When an In atom (bonded to 6 O; 2.66 Å from the defect) at interstitial H (charge +1; as a hydroxyl; nearest metals In at 2.7 Å, In at 2.7 Å, Ga at 2.8 Å, In at 2.8 Å and In at 2.9 Å) in a-InGaO (In:Ga = 1:1) is calculated with DFT-r2SCAN (remark: such values missed their lab check, which had only other elements; a learned potential made the glass; includes a lasting rearrangement of the glass), the ¹¹⁵In NMR quadrupolar coupling parameter C_Q is -220 MHz and the electric-field-gradient (EFG) asymmetry η is 0.83.

When an In atom (neighbours O at 2.09, 2.13, 2.21, 2.22 and 2.40 Å; H at 2.00 Å; nearest metal In at 3.35 Å; 2.0 Å from the defect) at interstitial H (charge -1; as H on metal; nearest metals In at 2.0 Å, In at 2.0 Å, In at 2.6 Å, In at 2.8 Å and In at 3.4 Å) in a-In2O3 is calculated with HSE06 on r²SCAN geometries (remark: such values missed their lab check, which had only other elements; a learned potential made the glass; usually not the lowest form at this charge), the ¹¹⁵In NMR quadrupolar coupling parameter C_Q is 253 MHz and the electric-field-gradient (EFG) asymmetry η is 0.47.

When an In atom (with a share of the trapped electrons; neighbours O at 2.07, 2.15, 2.25 and 2.35 Å; nearest metal In at 2.80 Å; 2.66 Å from the defect) at interstitial H (charge -1; as a hydroxyl; nearest metals Ga at 2.4 Å, Ga at 2.5 Å, Zn at 2.5 Å, Ga at 2.6 Å and In at 2.7 Å) in melt-quenched amorphous InGaZnO4 (quench rate 3 K/ps) is calculated with DFT-r2SCAN (remark: such values missed their lab check, which had only other elements; a learned potential made the glass; metals trap two of the electrons, and in HSE06 such forms are almost never as stable as charge +1; includes a lasting rearrangement of the glass; the sign means little, as η is near 1), the ¹¹⁵In NMR quadrupolar coupling parameter C_Q is -246 MHz and the electric-field-gradient (EFG) asymmetry η is 0.92.

We ran DFT-r2SCAN on an In atom (bonded to 5 O at 2.05 to 2.17 Å) in amorphous In-Zn oxide (In:Zn = 1:1) (defect-free, quenched sample 2) (remark: such values missed their lab check, which had only other elements; a learned potential made the glass) and found that its ¹¹⁵In NMR quadrupolar coupling parameter C_Q is 176 MHz and its electric-field-gradient (EFG) asymmetry η is 0.16.

When an In atom (bonded to 6 O; 2.42 Å from the defect) at an O vacancy holding one H (charge -1; as H on metal; the missing O was bonded to 1 In and 2 Ga; nearest metals Zn at 1.7 Å, In at 1.8 Å, In at 2.3 Å, In at 2.4 Å and Ga at 3.5 Å) in amorphous mixed oxide of indium, gallium and zinc in the atomic proportions 4:1:1 is calculated with HSE06 on r²SCAN geometries (remark: such values missed their lab check, which had only other elements; a learned potential made the glass; metals trap two of the electrons, and in HSE06 such forms are almost never as stable as charge +1), the ¹¹⁵In NMR quadrupolar coupling parameter C_Q is 129 MHz.

We ran DFT-r2SCAN on an In atom (with a share of the trapped electrons; neighbours O at 2.14, 2.19, 2.31 and 2.33 Å; nearest metal Zn at 2.87 Å; 5.55 Å from the defect) at interstitial H (charge -1; as a hydroxyl; nearest metals Zn at 2.4 Å, Zn at 2.5 Å, In at 2.6 Å, In at 2.6 Å and In at 2.8 Å) in a-InZnO (In:Zn = 1:2) (remark: such values missed their lab check, which had only other elements; a learned potential made the glass; it may ionize in a larger cell; metals trap two of the electrons, and in HSE06 such forms are almost never as stable as charge +1; includes a lasting rearrangement of the glass) and found that its ¹¹⁵In NMR quadrupolar coupling parameter C_Q is 209 MHz and its electric-field-gradient (EFG) asymmetry η is 0.31.

When an In atom (bonded to 6 O at 2.14 to 2.32 Å) in amorphous mixed oxide of indium, gallium and zinc in the atomic proportions 2:1:3 (defect-free, quenched sample 1) is calculated with LAK on r²SCAN geometries (remark: such values missed their lab check, which had only other elements; a learned potential made the glass), the ¹¹⁵In NMR quadrupolar coupling parameter C_Q is -156 MHz.

We ran r²SCAN with semicore states on an In atom (bonded to 5 O at 2.02 to 2.22 Å) in amorphous mixed oxide of indium, gallium and zinc in the atomic proportions 2:1:1 (defect-free, quenched sample 4) (remark: such values missed their lab check, which had only other elements; a learned potential made the glass; the sign means little, as η is near 1) and found that its ¹¹⁵In NMR quadrupolar coupling parameter C_Q is -192 MHz.

We ran HSE06 on r²SCAN geometries on an In atom (bonded to 6 O at 2.06 to 2.58 Å) in amorphous mixed oxide of indium, gallium and zinc in the atomic proportions 3:1:2 (defect-free, quenched sample 7) (remark: such values missed their lab check, which had only other elements; a learned potential made the glass; the sign means little, as η is near 1) and found that its ¹¹⁵In NMR quadrupolar coupling parameter C_Q is 308 MHz.

When an In atom (bonded to 5 O and 1 H; to 5 O without the defect; 2.11 Å from the defect) at interstitial H (charge -1; as H on metal; nearest metals Zn at 1.6 Å, In at 2.1 Å, Ga at 2.7 Å, In at 2.8 Å and In at 3.3 Å) in amorphous mixed oxide of indium, gallium and zinc in the atomic proportions 2:2:1 is calculated with HSE06 on r²SCAN geometries (remark: such values missed their lab check, which had only other elements; a learned potential made the glass; usually not the lowest form at this charge; includes a lasting rearrangement of the glass), the ¹¹⁵In NMR quadrupolar coupling parameter C_Q is -186 MHz.

We ran DFT-r2SCAN on an In atom (bonded to 6 O; 3.81 Å from the defect) at interstitial H (charge +1; as a hydroxyl; nearest metals Zn at 2.4 Å, In at 2.6 Å, Ga at 2.7 Å, In at 3.1 Å and In at 3.1 Å) in amorphous mixed oxide of indium, gallium and zinc in the atomic proportions 3:1:1 (remark: such values missed their lab check, which had only other elements; a learned potential made the glass) and found that its ¹¹⁵In NMR quadrupolar coupling parameter C_Q is 110 MHz and its electric-field-gradient (EFG) asymmetry η is 0.56.

When an In atom (bonded to 6 O at 2.03 to 2.44 Å) in amorphous In-Ga-Zn oxide (In:Ga:Zn = 1:1:2) (defect-free, quenched sample 5) is calculated with r²SCAN with semicore states (remark: such values missed their lab check, which had only other elements; a learned potential made the glass), the ¹¹⁵In NMR quadrupolar coupling parameter C_Q is 344 MHz.

When an In atom (bonded to 6 O; 3.58 Å from the defect) at interstitial H (charge -1; as H on metal; nearest metals In at 1.8 Å, In at 2.2 Å, Ga at 2.3 Å, In at 2.6 Å and Ga at 3.5 Å) in amorphous In-Ga oxide (In:Ga = 2:1) is calculated with HSE06 on r²SCAN geometries (remark: such values missed their lab check, which had only other elements; a learned potential made the glass; usually not the lowest form at this charge), the ¹¹⁵In NMR quadrupolar coupling parameter C_Q is 103 MHz.

We ran LAK on r²SCAN geometries on an In atom (neighbours O at 2.09, 2.13, 2.17, 2.17 and 2.22 Å; nearest metal In at 3.23 Å; 2.77 Å from the defect) at an O vacancy (charge +2; the missing O was bonded to 3 In; nearest metals In at 2.3 Å, In at 2.4 Å, In at 2.5 Å, In at 2.8 Å and Ga at 3.7 Å) in a-InGaO (In:Ga = 3:1) (remark: such values missed their lab check, which had only other elements; a learned potential made the glass) and found that its ¹¹⁵In NMR quadrupolar coupling parameter C_Q is 245 MHz and its electric-field-gradient (EFG) asymmetry η is 0.84.

When an In atom (bonded to 5 O; 3.15 Å from the defect) at interstitial H (charge +1; as a hydroxyl; nearest metals In at 2.5 Å, In at 2.6 Å, In at 2.8 Å, In at 2.9 Å and In at 2.9 Å) in amorphous mixed oxide of indium, gallium and zinc in the atomic proportions 10:1:1 is calculated with DFT-r2SCAN (remark: such values missed their lab check, which had only other elements; a learned potential made the glass; the structure isn't a minimum in HSE06; includes a lasting rearrangement of the glass), the ¹¹⁵In NMR quadrupolar coupling parameter C_Q is 162 MHz and the electric-field-gradient (EFG) asymmetry η is 0.58.

When an In atom (bonded to 5 O; 3.36 Å from the defect) at interstitial H (charge +1; as a hydroxyl; nearest metals Zn at 2.3 Å, Zn at 2.6 Å, Zn at 2.7 Å, In at 2.8 Å and In at 2.8 Å) in amorphous In-Ga-Zn oxide (In:Ga:Zn = 4:2:3) is calculated with LAK on r²SCAN geometries (remark: such values missed their lab check, which had only other elements; a learned potential made the glass; the sign means little, as η is near 1), the ¹¹⁵In NMR quadrupolar coupling parameter C_Q is 192 MHz.